Calculated properties

(010) BeGeAsP surface [Cc] by the study of adsorption in HSE06+D4 (starting from r2SCAN's structures) => energy of adsorption of CO from the D4-corrected HSE06 hybrid functional -0.86 eV
(001) AgGeSiP3 surface [Cm] by the study of adsorption in HSE06+D4 (starting from r2SCAN's structures) => energy of adsorption of CO from the D4-corrected HSE06 hybrid functional -0.43 eV
(010) Ti3Sn7O20 surface [Cmmm] by the study of adsorption in HSE06+D4 (starting from r2SCAN's structures) => energy of adsorption of CO from the D4-corrected HSE06 hybrid functional -0.61 eV
(10-2) Ag3SeF2 surface [P2_1/c], slab: large by the study of adsorption in HSE06+D4 (starting from r2SCAN+rVV10's structures) => energy of adsorption of CO from the D4-corrected HSE06 hybrid functional -0.50 eV
(010) Cu2ZnIn2S5 surface [Cm] by the study of adsorption in HSE06+D4 (starting from r2SCAN+rVV10's structures) => energy of adsorption of CO from the D4-corrected HSE06 hybrid functional -0.64 eV
Tl2Te5 [C2/m], (110) surface by the study of adsorption in HSE06+D4 (starting from r2SCAN+rVV10's structures) => energy of adsorption of CO from the D4-corrected HSE06 hybrid functional -0.14 eV
(010) Mg2ZnTe3 surface [Cc] by the study of adsorption in HSE06+D4 (starting from r2SCAN's structures) => energy of adsorption of CO from the D4-corrected HSE06 hybrid functional -0.53 eV
(001) Mo5GeB2 surface [I4/mcm] by the study of adsorption in HSE06+D4 (starting from r2SCAN's structures) => energy of adsorption of CO from the D4-corrected HSE06 hybrid functional -2.82 eV